formula & space group & case & theory & remark & result \\
\hline
Rb$_{3}$RhF$_{6}$ & R-3 & - & DFT (PBEsol) & - & shear modulus (Hill average) 6.08 GPa; Young's modulus (Hill average) 17.19 GPa; elastic constant C11 52.77 GPa; elastic constant C12 30.78 GPa; elastic constant C13 23.29 GPa; elastic constant C33 43.74 GPa \\
Ti2RuPtGa2 & P-6m2 & - & DFT (PBEsol) & - & lowest optical phonon at the zone centre (negative if imaginary) 40.20 cm⁻¹; resistivity from phonons at 300 K (in the basal plane) 32.35 μΩ cm; resistivity from phonons at 300 K (along c) 24.16 μΩ cm; electron-phonon coupling constant λ 0.529; electrons' mean free path at 300 K 4.192 nm \\
V2Fe & P-3m1 & - & HISS+SOC & - & calculated band gap 0.00 eV \\
WTlOI3Br & Cm & - & PET-MAD-S 1.6 (machine-learned potential) & doubtful: it includes the strain energy of another functional's geometry & energy of mixing from WTlOBr4 and WTlOI4 in the C2/m structure 0.344 meV/atom \\
TiPtPdZn & I-4m2 & at the lattice parameters of ScPtPdZn & r2SCAN meta-GGA & doubtful: two programs disagree under PBEsol & Drude plasma energy (along c) 2.152 eV; resistivity times mean free path, ρλ (along c) 30.59 10⁻¹⁶ Ω m² \\
HfTiMoZn & F-43m & - & MS1 & - & density of states within about 0.2 eV of the Fermi level 0.892 states/eV per atom; mean Fermi velocity 3.250 10⁵ m/s \\
CuTeF$_{6}$ & Fm-3m & - & r2SCAN-L & - & formation energy -1.85 eV/atom \\
Y$_{2}$Zn$_{2}$NiPtGe$_{4}$ & C222 & - & PET-OMat-S (machine-learned potential) & - & shear modulus (Hill average) 39.82 GPa; Young's modulus (Hill average) 105.5 GPa; highest zone-centre vibration of the computed cell 267.9 cm⁻¹; energy of mixing from YZnNiGe2 and YZnPtGe2 in the I-4m2 structure -4.979 meV/atom; Poisson's ratio (Hill average) 0.325; longitudinal speed of sound in a polycrystal 4.389 km/s \\